{"compound": "diindium tritelluride", "space_group": "R-3c, rhombohedral", "system": "(10-11) face, film thickness 9.2 Å", "method": "DFT (r2SCAN)", "electron affinity [eV]": 4.92}
{"compound": "CuAl4", "space_group": "R-3m, rhombohedral", "system": "(10-11) face, film thickness 12.1 Å", "method": "DFT (r2SCAN)", "⟨dNN⟩ [Å]": 2.606, "geometric slab thickness excluding atomic radii [Å]": 11.21, "min. internuclear distance [Å]": 2.491}
{"compound": "YRhZn4", "space_group": "F-43m, cubic", "system": "neutral missing zinc atom (v_Zn), 24-atom host supercell, chemical potentials taken from the elemental phases", "method": "hybrid DFT (HSE06)", "remark": "doubtful: it includes the strain energy of another functional's geometry", "E_f [eV]": 1.45}
{"compound": "WIr2In", "space_group": "P4/mmm, tetragonal", "system": "(1 1 0) face, film thickness 8.1 Å", "method": "SevenNet-0 (machine-learned potential)", "γ_surf [J/m²]": 1.59}
{"compound": "NaLi3Au4Br8", "space_group": "R-3m, rhombohedral", "method": "DFT (PBEsol)", "E_f [eV atom⁻¹]": -0.84}
{"compound": "BaSrHgSn", "space_group": "F-43m, cubic", "system": "neutral antisite mercury on the barium sublattice (Hg_Ba), 32-atom host supercell, chemical potentials taken from the elemental phases", "method": "DFT (r2SCAN)", "E_f [eV]": 1.99}
{"compound": "ordered Si0.5Ge0.3125Sn0.1875", "space_group": "P3m1, trigonal", "system": "neutral missing germanium atom (v_Ge) (site 5 of 5), supercell of 64 atoms", "method": "GAM", "remark": "doubtful: the moment doesn't fit the electron count, so bands are partly filled on this k-mesh", "total magnetization of the cell [μB]": 0.667, "maximum local spin moment [μB]": 0.133}
{"compound": "NaGaAs", "space_group": "C2/m, monoclinic", "method": "LAK", "remark": "doubtful: it includes the strain energy of another functional's geometry", "E_f [eV atom⁻¹]": -0.49}
{"compound": "Ti3TaC", "space_group": "C2/m, monoclinic", "system": "substitutional silicon on the carbon site (Si_C), 1/6 substitution", "method": "r2SCAN+rVV10", "DOS near EF (about ±0.4 eV) [states/eV per atom]": 0.941}
{"compound": "UTi2O6", "space_group": "C2/m", "system": "(110) surface, 13.7 Å film", "method": "DFT (PBEsol)", "remark": "doubtful", "DOS near EF (about ±0.2 eV) [states/eV per atom]": 0.788, "spin polarisation of the electronic states near the Fermi level [%]": 96.47}
{"compound": "LaPd4AlIn", "space_group": "I-4m2", "method": "PET-OMat-S (machine-learned potential)", "incompressibility [GPa]": 109}
{"compound": "MgCd3SSe3", "space_group": "Cm", "system": "(010) surface, 10.6 Å film", "method": "PBEsol+D3(BJ)", "remark": "doubtful: it includes the strain energy of another functional's geometry", "γ_surf [J/m²]": 0.62}
{"compound": "ordered Mg0.875Zn0.125O", "space_group": "P4/mmm, tetragonal", "method": "MN15", "computed widest band gap in the vicinity of the Fermi level [eV]": 7.088, "computed energy separation between the highest filled and lowest empty states [eV]": 7.088}
{"compound": "Zn2Si2As3Sb", "space_group": "C2, monoclinic", "system": "substitutional germanium on the antimony site (Ge_Sb), 1/4 substitution", "method": "hybrid DFT (HSE06)", "computed widest band gap in the vicinity of the Fermi level [eV]": 1.250, "computed energy separation between the highest filled and lowest empty states [eV]": 0.000}
{"compound": "wurtzite-stannite MgCu2SiS4", "system": "substitutional chromium on the silicon site (Cr_Si), 1/4 substitution", "method": "mBJ", "total magnetization of the cell [μB]": 2, "maximum local spin moment [μB]": 1.727}
{"compound": "L12 Mn3Pt", "space_group": "Pm-3m", "method": "AM05", "DOS near EF (about ±0.4 eV) [states/eV per atom]": 1.278, "spin polarisation of the electronic states near the Fermi level [%]": -27.71, "maximum local spin moment [μB]": 3.575, "experiment": "ordered moment 3 μB (Cu3Au type, for Mn, 77 K, atomically ordered)"}
{"compound": "Sr3YZn4", "space_group": "P4/mmm", "system": "neutral Zn vacancy (8-fold site), 32-atom cell, from the pure elements", "method": "PET-OMat-S (machine-learned potential)", "E_f [eV]": 0.59}
{"compound": "TaMo3Se4Te4", "space_group": "Cm, monoclinic", "system": "neutral oxygen interstitial (O_i), supercell of 24 atoms", "method": "r2SCAN+rVV10", "greatest distance moved by any host atom [Å]": 0.203}
{"compound": "CoNiCu6", "space_group": "R3m, rhombohedral", "method": "PET-OMat-S (machine-learned potential)", "lowest zone-center optical phonon frequency (negative if imaginary) [cm-1]": 43.68}
{"compound": "Cd2Zn3SSe4", "space_group": "C2", "system": "(100) surface, 9.1 Å film", "method": "DFT (PBEsol)", "VBM depth below vacuum [eV]": 5.48}
{"compound": "tetragonal perovskite barium titanium oxide", "system": "substitutional sulfur on the oxygen site (S_O) (next to 1 Ti), doped with 4.17% sulfur", "method": "hybrid DFT (HSE06)", "a-axis length [Å]": 3.950, "unit cell dimension c [Å]": 4.307, "average nearest-neighbor distance at the doped site [Å]": 2.326, "ΔV/V (per-atom volumes) [%]": 4.537}
{"compound": "NbS2", "system": "Bi substituting for Nb in a sheet, 1 in 12", "method": "DFT (LDA)", "work function φ [eV]": 5.60}
{"compound": "Cs2Cd2SPo2", "space_group": "C2/m", "system": "neutral Cd-on-Po antisite, 28-atom cell", "method": "DFT (r2SCAN)", "average outward displacement of the defect's nearest neighbors [Å]": 0.074, "greatest distance moved by any host atom [Å]": 0.568}
{"compound": "MgHgZn4S6", "space_group": "P3m1, trigonal", "system": "neutral lithium interstitial (Li_i), 36-atom host supercell, chemical potentials taken from the elemental phases", "method": "hybrid DFT (HSE06)", "remark": "doubtful: it includes the strain energy of another functional's geometry", "E_f [eV]": 0.64}
{"compound": "Cs5CuAs2", "space_group": "R-3m, rhombohedral", "system": "(10-10) face, film thickness 8.8 Å", "method": "DFT (r2SCAN)", "⟨dNN⟩ [Å]": 3.077, "geometric slab thickness excluding atomic radii [Å]": 11.10, "min. internuclear distance [Å]": 2.273}
{"compound": "Nb6Fe7", "space_group": "R-3m, rhombohedral", "method": "DFT (PBEsol)", "DOS near EF (about ±0.4 eV) [states/eV per atom]": 1.190, "spin polarisation of the electronic states near the Fermi level [%]": -6.96, "maximum local spin moment [μB]": 1.270}
{"compound": "sulfuric anhydride", "space_group": "P21/c, monoclinic", "system": "substitutional silicon on the sulfur site (Si_S), 1/8 substitution", "method": "DD-PBE0", "remark": "doubtful", "computed widest band gap in the vicinity of the Fermi level [eV]": 6.249}
{"compound": "Ti", "space_group": "P6/mmm", "system": "Zr substituting for Ti (14-fold site), 1 in 36", "method": "BEEF-vdW", "remark": "doubtful: it includes the strain energy of another functional's geometry", "substitution energy E_sub [eV]": 0.25}
{"compound": "K2PuCl6", "space_group": "C2/m, monoclinic", "system": "(1 1 0) face, film thickness 5.9 Å", "method": "hybrid DFT (HSE06)", "computed electronic band gap [eV]": 3.37}
{"compound": "AgAl3", "space_group": "P4/nmm", "method": "HLE17", "DOS near EF (about ±0.2 eV) [states/eV per atom]": 0.351}
{"compound": "LaYIrGa", "space_group": "Amm2, orthorhombic", "system": "(0 1 0) face, film thickness 6.2 Å", "method": "BEEF-vdW", "DOS near EF (about ±0.2 eV) [states/eV per atom]": 0.935}
{"compound": "α-germanium(II) sulfide", "method": "PBE0@PBE", "remark": "doubtful: the k-mesh, or the interpolation on it, may be too coarse", "computed electronic band gap [eV]": 2.40, "experiment": "band gap 1.77 eV (B16)"}